HSE06 predicts that the W_Ta defect in TaPtZn2 (space group P4mm) (1 in 8) (remark: doubtful: it includes the strain energy of another functional's geometry) has a substitution energy of 0.8 eV.
EV93 predicts that the Si_N defect (next to 2 Ga and 2 In) in In2Ga2AlN5 (space group Cm) (1 in 25) has a net spin moment of the cell of 1 μB and a largest spin moment on one atom of 0.175 μB.
HSEsol+SOC gives a HfZrBi(100) slab (space group I4mm) (11.2 Å film) (remark: doubtful: it includes the strain energy of another functional's geometry) a surface energy of 1.7 J/m².
PBEsol+D3(BJ) predicts that the Sn_Al defect (site 3 of 4) in Ga2Al4P5As (space group Cm) (1 in 12) (remark: doubtful: it includes the strain energy of another functional's geometry) has a substitution energy of 1.7 eV.